Simulation summary

crystal	symmetry	system	theory	EA [eV]
β-zinc diphosphide	-	(001) slab, 11.2 Å film	HSE06@PBE	4.74
monoclinic gallium telluride	C2/m, monoclinic	sheet, 3 layers	DFT-LDA	4.06